Calculated properties

Q: What does DFT (LDA) give for a (110)-oriented slab of ZnNi2Mo (~7 Å thick, outermost Mo replaced by W)?
A: The WF is 4.49 eV.

Task: estimate the DFT (PBEsol) result for Nb4O5 (space group P42/nmc).
Answer: electronic density of states near the Fermi level (within about 0.4 eV) 0.312 states/eV per atom

Task: estimate the PBEsol+D3 result for the Na5HCl4(11-20) surface (space group R-3m) (t_film = 3.9 Å).
Answer: electron affinity χ 1.17 eV

Task: estimate the HISS result for the BaN6(0 1 0) surface (space group P21/m) (t_film = 4.3 Å) (remark: doubtful: it includes the strain energy of another functional's geometry).
Answer: surface formation energy 0.22 J m-2

Q: What does HSEsol give for Na substituting for Nb (12-fold site) in Nb5Te4 (space group I4/m) (1 in 15)?
A: The electronic density of states near the Fermi level (within about 0.4 eV) is 0.494 states/eV per atom.

Task: estimate the PBEsol+SOC result for SnVO4 (space group Cmmm).
Answer: max. atomic spin moment ms 0.999 μB and max. abs. orbital moment on a single atom 0.031 μB

Task: estimate the hybrid DFT (HSE06) result for the hcp Au(11-20) surface (t_film = 4.3 Å) (remark: doubtful).
Answer: electronic density of states near the Fermi level (within about 0.2 eV) 0.253 states/eV per atom

Task: estimate the DFT (PBEsol) result for the CuFeO(1 1 0) surface (space group P4/nmm) (t_film = 8.0 Å) (remark: not the ground state).
Answer: WF 4.38 eV

Task: estimate the DFT (PBEsol) result for Cs3Te2Se2 (space group P-1).
Answer: computed band gap Eg 0.00 eV

Q: What does BLYP give for antimony at the arsenic position (5-fold site) in ZrHfGe2As2 (space group P4mm) (1/8 substitution)?
A: The electronic density of states near the Fermi level (within about 0.4 eV) is 0.346 states/eV per atom.

Task: estimate the PBEsol+SOC result for titanium at the scandium position in Zn4RhSc (space group F-43m) (1/4 substitution).
Answer: net spin magnetic moment per cell 0.999 μB, max. atomic spin moment ms 0.790 μB and max. abs. orbital moment on a single atom 0.011 μB

Q: What does SOGGA11-X give for a neutral Fe vacancy in Ba3HfFe2O9 (space group P-3m1) (30-atom cell)?
A: The net spin magnetic moment per cell is 10 μB and the max. atomic spin moment ms is 3.549 μB.

Task: estimate the SevenNet-0 (machine-learned potential) result for a neutral H interstitial in Sc3RhPd2Ga3 (space group P-62m) (27-atom cell, from the pure elements).
Answer: E_f -0.26 eV

Q: What does MACE-MPA-0+D3(BJ) (machine-learned potential) give for MgCaP2Te6 (space group R3)?
A: The V/N is 29.9 Å^3/atom.

Task: estimate the r2SCAN+D3(BJ)-ATM result for the Cu3YSr2O6(1 0 1) surface (space group P4/mmm) (t_film = 7.1 Å) (remark: doubtful: it includes the strain energy of another functional's geometry).
Answer: surface formation energy 1.12 J m-2

Task: estimate the HISS result for the In5P2As3(1 0 0) surface (space group C2) (t_film = 14.2 Å).
Answer: electron affinity χ 3.54 eV

Q: What does DFT (LDA) give for ZnSnBaSb2 (space group Cmc21)?
A: The electronic density of states near the Fermi level (within about 0.4 eV) is 0.179 states/eV per atom.

Task: estimate the hybrid DFT (HSE06) result for PbCs2Ge2Te4 (space group C2/m).
Answer: formation energy from the elements -0.55 eV atom⁻¹

Task: estimate the hybrid DFT (HSE06) result for AlSc3Cu4Sr4N4 (space group I4mm).
Answer: computed band gap Eg 0.00 eV

Q: What does DFT (r2SCAN) give for tungsten at the magnesium position in ilmenite-type MgGeO3 (1/8 substitution) (remark: doubtful: the moment doesn't fit the electron count, so bands are partly filled on this k-mesh)?
A: The net spin magnetic moment per cell is 2.519 μB and the max. atomic spin moment ms is 2.067 μB.

Q: What does PET-OMat-S (machine-learned potential) give for AlCdSbS (space group R3m)?
A: The polycrystalline shear modulus in the Voigt-Reuss-Hill approximation is 22.18 GPa, the aggregate Young's modulus Y (VRH) is 57.58 GPa, the elastic modulus C11 is 80.86 GPa, the elastic modulus C12 is 31.70 GPa, the elastic modulus C13 is 27.24 GPa and the elastic modulus C33 is 93.58 GPa.

Task: estimate the hybrid DFT (HSE06) result for a neutral Ag-on-Sb antisite in LiAg2SbS4 (space group I-4) (32-atom cell) (remark: doubtful: a missing or small moment may come from starting with too little spin, or none).
Answer: computed max. energy gap near EF 1.182 eV and computed energy separation between the highest filled and lowest empty states 0.000 eV

Q: What does HSE12s give for the Ga8Pt6Si(0001) surface (space group R-3) (t_film = 10.5 Å) (remark: doubtful: it includes the strain energy of another functional's geometry)?
A: The surface formation energy is 1.23 J m-2.

Task: estimate the hybrid DFT (HSE06) result for AlIn5As4P2 (space group P1).
Answer: computed band gap Eg 1.16 eV